{"compound": "amorphous SiO2 of low density", "system": "one H2O molecule, at one cell's lowest site, centred 3.02 Å from the nearest atom of the undisturbed glass, closest contact H to O 2.21 Å, at rest", "method": "r2SCAN+rVV10", "remark": "the glass is a bond-switching model", "rigid-host harmonic ω_max of the guest [cm^-1]": 3850, "2nd highest harmonic frequency of the guest (host atoms fixed) [cm^-1]": 3740, "harmonic wavenumber ν̃ of the 3rd highest guest mode in a rigid glass matrix [cm^-1]": 1610, "4th highest harmonic vibrational wavenumber of the guest in the rigid glass [cm^-1]": 400, "5th highest harmonic vibrational wavenumber of the guest in the rigid glass [cm^-1]": 310, "6th highest harmonic vibrational wavenumber of the guest in the rigid glass [cm^-1]": 230}